wurtzite CuI in P63mc by GGA-PBE → elastic constant C33 72.81 GPa, elastic constant C44 12.25 GPa, Poisson's ratio (Hill average) 0.331, longitudinal speed of sound in a polycrystal 3.239 km/s, transverse speed of sound in a polycrystal 1.629 km/s, elastic Debye temperature 178.9 K [experiment: CuI (zincblende, F-43m): longitudinal speed of sound 2.797 km/s (single crystal, 300 K, Hill average of single-crystal constants, ultrasonic pulse), Debye temperature 181 K]
rutile-type zirconia in P42/mnm, #136 by GGA-PBE → elastic constant C33 440.5 GPa, elastic constant C44 94.49 GPa, Poisson's ratio (Hill average) 0.299 [experiment: ZrO2 (phase not stated): Poisson's ratio 0.31 (engineering ceramic)]
SnSSe in P3m1, #156, constrained to the GeSSe lattice by DFT-LDA → elastic constant C33 84.57 GPa, elastic constant C44 17.41 GPa, Poisson's ratio (Hill average) 0.306
ordered Sc0.6Ga0.4N in I4/mmm, #139 by GGA-PBE → elastic constant C33 353.8 GPa, elastic constant C44 156.7 GPa
MgSnN2 (magnesium tin nitride) in P3m1, #156, constrained to the MgGeN2 lattice by GGA-PBEsol → elastic constant C33 332.7 GPa, elastic constant C44 22.62 GPa, Poisson's ratio (Hill average) 0.414, longitudinal speed of sound in a polycrystal 7.046 km/s, transverse speed of sound in a polycrystal 2.696 km/s, elastic Debye temperature 397.9 K
TiAs (titanium arsenide) in P63/mmc, #194, P63/mmc before relaxation by r²SCAN → elastic constant C33 217.6 GPa, elastic constant C44 119.6 GPa, Poisson's ratio (Hill average) 0.239, longitudinal speed of sound in a polycrystal 6.302 km/s, transverse speed of sound in a polycrystal 3.691 km/s, elastic Debye temperature 471.1 K
ordered Sc0.5Ga0.5N in P3m1, #156, constrained to the ScAlN2 lattice by GGA-PBE → elastic constant C33 209.4 GPa, elastic constant C44 50.96 GPa
Se in P3121 by GGA-PBEsol → elastic constant C33 103.4 GPa, elastic constant C44 38.31 GPa, Poisson's ratio (Hill average) 0.224, transverse speed of sound in a polycrystal 1.898 km/s, elastic Debye temperature 216.6 K [experiment: C33 76.1 GPa (trigonal, single crystal, 298 K), C44 14.9 GPa (hexagonal, single crystal, 300 K), Poisson's ratio 0.27 (trigonal, isotropic value calculated from elastic data), Debye temperature 150 K (hexagonal); Se (amorphous): transverse speed of sound 0.96 km/s (290 K)]